Computed values

r2SCAN meta-GGA gives alpha-pentalithium gallate (at 300 K) a frequency below which heat is carried in 100 nm grains (50%) of 83 cm-1 and a frequency below which heat is carried in 100 nm grains (90%) of 142 cm-1.
r2SCAN meta-GGA gives cubic Co1 Mn1 Si1 Ti1 in #216 (at 600 K) a frequency below which heat is carried in 100 nm grains (50%) of 206 cm-1 and a frequency below which heat is carried in 100 nm grains (90%) of 310 cm-1.
r²SCAN+rVV10 gives α-beryllium bromide (at 600 K) a frequency below which heat is carried in 100 nm grains (50%) of 90 cm-1 and a frequency below which heat is carried in 100 nm grains (90%) of 451 cm-1.
r2SCAN meta-GGA gives tetragonal Ca1 F1 Sb1 Zn1 in #129 (at 300 K) a frequency below which heat is carried in 100 nm grains (50%) of 53 cm-1 and a frequency below which heat is carried in 100 nm grains (90%) of 201 cm-1.
r2SCAN meta-GGA predicts that alpha-manganese selenide (at 300 K) has a frequency below which heat is carried in 100 nm grains (50%) of 91 cm-1 and a frequency below which heat is carried in 100 nm grains (90%) of 144 cm-1.
r²SCAN+rVV10 predicts that triclinic BGGSe (BaGa2GeSe6) in #1 (at 600 K) has a frequency below which heat is carried in 100 nm grains (50%) of 30 cm-1 and a frequency below which heat is carried in 100 nm grains (90%) of 114 cm-1.
r²SCAN+U gives rhombohedral Cu2 Mn3 Ni1 O8 in #166 (at 600 K) a frequency below which heat is carried in 100 nm grains (50%) of 82 cm-1 and a frequency below which heat is carried in 100 nm grains (90%) of 247 cm-1.
r2SCAN meta-GGA gives monoclinic Ca2 O8 Ti3 in #12 (at 300 K) a frequency below which heat is carried in 100 nm grains (50%) of 85 cm-1 and a frequency below which heat is carried in 100 nm grains (90%) of 282 cm-1.
r2SCAN meta-GGA gives tetragonal O2 Sm2 Te1 in #139 (at 300 K) a frequency below which heat is carried in 100 nm grains (50%) of 87 cm-1 and a frequency below which heat is carried in 100 nm grains (90%) of 409 cm-1.
r2SCAN meta-GGA gives orthorhombic Cu1 O4 Rh1 Zn1 in #74 (at 300 K) a frequency below which heat is carried in 100 nm grains (50%) of 92 cm-1 and a frequency below which heat is carried in 100 nm grains (90%) of 221 cm-1.
r2SCAN meta-GGA gives cubic Ga1 Ni1 Ta1 in #216 (at 600 K) a frequency below which heat is carried in 100 nm grains (50%) of 92 cm-1 and a frequency below which heat is carried in 100 nm grains (90%) of 159 cm-1.
r²SCAN+U predicts that FeOF in Pmn21 (at 300 K) has a frequency below which heat is carried in 100 nm grains (50%) of 127 cm-1 and a frequency below which heat is carried in 100 nm grains (90%) of 298 cm-1.
r²SCAN+U gives Zn2V3O8 in P1 (at 600 K) a frequency below which heat is carried in 100 nm grains (50%) of 64 cm-1 and a frequency below which heat is carried in 100 nm grains (90%) of 186 cm-1.
r2SCAN meta-GGA predicts that infinite-layer SrCuO2 (at 600 K) has a frequency below which heat is carried in 100 nm grains (50%) of 124 cm-1 and a frequency below which heat is carried in 100 nm grains (90%) of 303 cm-1.
r2SCAN meta-GGA gives orthorhombic Er2 O4 Se1 Si1 in #57 (at 300 K) a frequency below which heat is carried in 100 nm grains (50%) of 72 cm-1 and a frequency below which heat is carried in 100 nm grains (90%) of 319 cm-1.
r2SCAN meta-GGA predicts that orthorhombic Mn1 S5 Sr2 Y1 in #36 (at 600 K) has a frequency below which heat is carried in 100 nm grains (50%) of 50 cm-1 and a frequency below which heat is carried in 100 nm grains (90%) of 141 cm-1.